Computed values

## orthorhombic NaAs (space group P212121)
DFT (r2SCAN) results
electron-phonon coupling λ with 0.05 holes per atom in r2SCAN: 0.377
logarithmic mean energy of the phonons that couple with 0.05 holes per atom in r2SCAN: 10.8 meV
superconducting temperature by anisotropic theory with 0.05 holes per atom in r2SCAN: 0.3 K
superconducting temperature with 0.05 holes per atom in r2SCAN: 0.3 K

## Ag2CdGeS4 (space group Pmn21)
MPB, on r²SCAN+rVV10 with the gap of HSE06 results
shortest wavelength at which a waveguide's dispersion is anomalous: 882 nm

## orthorhombic Ti8Al (space group Cmcm)
DFT (r2SCAN) results
volume: 17.0 Å³ per atom

## orthorhombic Gd2In5 (space group Cmmm)
r²SCAN, with independent particles results
film's extinction coefficient k at 193 nm: 2.15
film's refractive index n at 193 nm: 0.80
thickness for an optical density of 3 at 193 nm: 53 nm

## Y4SnN3 (space group P63/mmc)
Boltzmann equation in r²SCAN results
remark: without scattering by electrons; metallic, and in good metals electrons carry most of the heat; the lattice part leaves out scattering by electrons, so may be too high
ratio of the lattice thermal conductivity in r2SCAN at 300 K in the best direction to that in the worst: 1.86
lattice thermal conductivity in r2SCAN at 300 K in the worst direction: 5.11 W/(m K)
mean lattice thermal conductivity at 300 K by the Boltzmann equation in r2SCAN: 8.04 W/(m K)

## hexagonal Ta2CrB6 (space group P6/mmm)
DFT (r2SCAN) results
bulk modulus: 274 GPa

## cubic Sr8Ni (space group Fm-3m)
DFT (r2SCAN) results
net magnetic moment: 0.11 μB per atom

## orthorhombic Dy2(CN2)NCl (space group Cmmm)
r²SCAN+rVV10 results
remark: 4f moments left out
net magnetic moment: 0.00 μB per atom

## hexagonal ScMnSi (space group P-62m)
r²SCAN+rVV10 results
formation energy: -0.68 eV per atom

## triclinic AuVO4 (space group P-1)
r²SCAN+U results
volume: 12.0 Å³ per atom

## hexagonal YNi2Al3 (space group P6/mmm)
DFT (r2SCAN) results
bulk modulus: 123 GPa

## tetragonal Pb2ZrTiO6 (space group P4mm)
DD-RSH-CAM with spin-orbit coupling results
theoretical band gap: 3.65 eV

## monoclinic LuMoO4 (space group C2/c)
r²SCAN0 results
formation energy: -2.92 eV per atom

## magnesite (MgCO3) (space group R-3c)
an optimally tuned hybrid (PBE-based) results
theoretical excess of the least direct gap over the band gap, by the optimally tuned hybrid: 0.45 eV
tuned share of exact exchange at short range: 36.6 %
spread of the Wannier function that it's tuned on: 1.65 Å²

## β-TeO3(11-20) surface
DFT (r2SCAN) results
surface energy: 1.40 J/m²

## Cs2CoO3 (space group Cmce)
r²SCAN+U results
bulk modulus: 31 GPa

## cubic HoIn3 (space group Pm-3m)
DFT (r2SCAN) results
shear modulus: 27 GPa
Young's modulus: 71 GPa

## monoclinic La2GaSi (space group P21/m)
DFT (r2SCAN) results
volume: 27.0 Å³ per atom

## cubic AcBi (space group Fm-3m), temperature: 300, mass of: Bi, mass: 74.9
Boltzmann equation in PET-OMat, on a structure that the potential relaxed and DFT didn't, with Bi's mass set to 74.9 results
ratio of the best direction's lattice thermal conductivity to the worst's at 300 K by the Boltzmann equation in a learned potential, with one element's mass changed: 1.00
mean width of the phonons, as a share of their frequency, at 300 K by the Boltzmann equation in a learned potential, with one element's mass changed: 0.90 %
share of the lattice thermal conductivity that is tunnelling between modes at 300 K by the Boltzmann equation in a learned potential, with one element's mass changed: 0.00 %
share of the heat-carrying phonons' scattering that is by four-phonon collisions at 300 K by the Boltzmann equation in a learned potential, with one element's mass changed: 19.0 %
free path beyond which half of the heat is carried at 300 K by the Boltzmann equation in a learned potential, with one element's mass changed: 65.1 nm

## B2 NiGa (space group Pm-3m)
DFT (r2SCAN) results
bulk modulus: 178 GPa

## monoclinic SrGa4O7 (space group C2/c)
r²SCAN+rVV10 results
net magnetic moment: 0.00 μB per atom

## Zn2TeS (space group I-42d), temperature: 600, bands: hse06, carriers: electrons, doping: 19
strained cells' levels (r²SCAN, without spin-orbit coupling) results
electrons' deformation potential: 7.0 eV

## trigonal Zn4Ta2O9(0001) surface (space group P-3c1)
DFT (r2SCAN) results
ionization potential: 6.22 eV

## rhombohedral Cs4KLiGa2F12 (space group R-3m)
r²SCAN with independent particles and HSE06's gap, at 589 nm results
birefringence at 589 nm, if that lies below the direct gap: 0.001
refractive index at 589 nm, if that lies below the direct gap: 1.49